DFT results

1. zinc-blende AlP (F-43m), tin atom occupying an aluminum lattice site, q = +1, defect density 1×10²⁰ cm⁻³, without phonon-carrier scattering: r²SCAN + T-matrix and Boltzmann transport (remark: this method missed its lab check on dopants that give free carriers) ⟨τph-def⁻¹⟩ at 1 THz (mass difference only) 0.48 ns⁻¹, ⟨τph-def⁻¹⟩ at 1.5 THz (mass difference only) 3.7 ns⁻¹, ⟨τph-def⁻¹⟩ at 2 THz (mass difference only) 25 ns⁻¹, ⟨τph-def⁻¹⟩ at 3 THz (mass difference only) 220 ns⁻¹, ⟨τph-def⁻¹⟩ at 4 THz (mass difference only) 74 ns⁻¹, ⟨τph-def⁻¹⟩ at 6 THz (mass difference only) 57 ns⁻¹
2. wurtzite AlN (P6_3mc), titanium atom occupying an aluminum lattice site, q = +1, defect density 1×10²⁰ cm⁻³, without phonon-carrier scattering: HSE06 (partly with r²SCAN force constants) + T-matrix and Boltzmann transport (remark: the same calculation in r2SCAN missed its lab check on dopants that give free carriers) ⟨τph-def⁻¹⟩ at 2 THz (mass difference only) 0.075 ns⁻¹, ⟨τph-def⁻¹⟩ at 3 THz (mass difference only) 0.44 ns⁻¹, ⟨τph-def⁻¹⟩ at 4 THz (mass difference only) 1.7 ns⁻¹, ⟨τph-def⁻¹⟩ at 6 THz (mass difference only) 22 ns⁻¹, ⟨τph-def⁻¹⟩ at 8 THz (mass difference only) 41 ns⁻¹, ⟨τph-def⁻¹⟩ at 12 THz (mass difference only) 32 ns⁻¹
3. 3C-SiC, platinum atom occupying a carbon lattice site, net charge +1, 1 unpaired e⁻, 1E20 defects/cc, free-carrier scattering omitted: HSE06 (partly with r²SCAN force constants) + T-matrix and Boltzmann transport (remark: the same calculation in r2SCAN missed its lab check on dopants that give free carriers; leaves out scattering by the defect's spin or reorientation; from a small supercell, whose images affect the defect strongly) ⟨τph-def⁻¹⟩ at 2 THz (mass difference only) 4.7 ns⁻¹, ⟨τph-def⁻¹⟩ at 3 THz (mass difference only) 65 ns⁻¹, ⟨τph-def⁻¹⟩ at 4 THz (mass difference only) 840 ns⁻¹, ⟨τph-def⁻¹⟩ at 6 THz (mass difference only) 130 ns⁻¹, ⟨τph-def⁻¹⟩ at 8 THz (mass difference only) 66 ns⁻¹, ⟨τph-def⁻¹⟩ at 12 THz (mass difference only) 78 ns⁻¹
4. wurtzite BeO (P6_3mc), magnesium atom occupying a beryllium lattice site, N_defect = 1E+20 cm-3, zero defect charge: HSE06 (partly with r²SCAN force constants) + T-matrix and Boltzmann transport (remark: the same calculation in r2SCAN missed its lab check) ⟨τph-def⁻¹⟩ at 3 THz (mass difference only) 0.15 ns⁻¹, ⟨τph-def⁻¹⟩ at 4 THz (mass difference only) 0.54 ns⁻¹, ⟨τph-def⁻¹⟩ at 6 THz (mass difference only) 4.0 ns⁻¹, ⟨τph-def⁻¹⟩ at 8 THz (mass difference only) 25 ns⁻¹, ⟨τph-def⁻¹⟩ at 12 THz (mass difference only) 45 ns⁻¹, ⟨τph-def⁻¹⟩ at 16 THz (mass difference only) 65 ns⁻¹
5. zinc-blende GaSb, germanium atom occupying a gallium lattice site, q = +1, defect density 1×10²⁰ cm⁻³, without phonon-carrier scattering: HSE06 (partly with r²SCAN force constants) + T-matrix and Boltzmann transport (remark: the same calculation in r2SCAN missed its lab check on dopants that give free carriers; the change in the bonds probably reaches beyond the atoms calculated) ⟨τph-def⁻¹⟩ at 0.5 THz (mass difference only) 2.9e-05 ns⁻¹, ⟨τph-def⁻¹⟩ at 1 THz (mass difference only) 0.00067 ns⁻¹, ⟨τph-def⁻¹⟩ at 1.5 THz (mass difference only) 0.011 ns⁻¹, ⟨τph-def⁻¹⟩ at 2 THz (mass difference only) 0.048 ns⁻¹, ⟨τph-def⁻¹⟩ at 3 THz (mass difference only) 0.0091 ns⁻¹
6. c-In2O3, magnesium atom occupying an indium lattice site, In site with C2 symmetry, charge state -1, free-carrier scattering neglected, defect concentration 1 × 10²⁰ cm⁻³: PBEsol (partly with r²SCAN force constants) + T-matrix and Boltzmann transport (remark: the same calculation in r2SCAN missed its lab check on dopants that give free carriers) ⟨τph-def⁻¹⟩ at 0.5 THz (mass difference only) 0.010 ns⁻¹, ⟨τph-def⁻¹⟩ at 1 THz (mass difference only) 0.15 ns⁻¹, ⟨τph-def⁻¹⟩ at 1.5 THz (mass difference only) 0.73 ns⁻¹, ⟨τph-def⁻¹⟩ at 2 THz (mass difference only) 2.1 ns⁻¹, ⟨τph-def⁻¹⟩ at 3 THz (mass difference only) 9.6 ns⁻¹, ⟨τph-def⁻¹⟩ at 4 THz (mass difference only) 32 ns⁻¹
7. B1 MgO, gold atom occupying a magnesium lattice site, q = -1, defect density 1×10²⁰ cm⁻³, without phonon-carrier scattering: HSE06 (partly with r²SCAN force constants) + T-matrix and Boltzmann transport (remark: the same calculation in r2SCAN missed its lab check on dopants that give free carriers) ⟨τph-def⁻¹⟩ at 2 THz (mass difference only) 13 ns⁻¹, ⟨τph-def⁻¹⟩ at 3 THz (mass difference only) 570 ns⁻¹, ⟨τph-def⁻¹⟩ at 4 THz (mass difference only) 170 ns⁻¹, ⟨τph-def⁻¹⟩ at 6 THz (mass difference only) 46 ns⁻¹, ⟨τph-def⁻¹⟩ at 8 THz (mass difference only) 26 ns⁻¹, ⟨τph-def⁻¹⟩ at 12 THz (mass difference only) 22 ns⁻¹
8. diamond (C), substitutional tellurium, q = +2, defect density 1×10²⁰ cm⁻³, without phonon-carrier scattering: PBEsol (partly with r²SCAN force constants) + T-matrix and Boltzmann transport (remark: the same calculation in r2SCAN missed its lab check on dopants that give free carriers; from a small supercell, whose images affect the defect strongly) ⟨τph-def⁻¹⟩ at 4 THz (mass difference only) 8.4 ns⁻¹, ⟨τph-def⁻¹⟩ at 6 THz (mass difference only) 210 ns⁻¹, ⟨τph-def⁻¹⟩ at 8 THz (mass difference only) 690 ns⁻¹, ⟨τph-def⁻¹⟩ at 12 THz (mass difference only) 92 ns⁻¹, ⟨τph-def⁻¹⟩ at 16 THz (mass difference only) 58 ns⁻¹, ⟨τph-def⁻¹⟩ at 24 THz (mass difference only) 80 ns⁻¹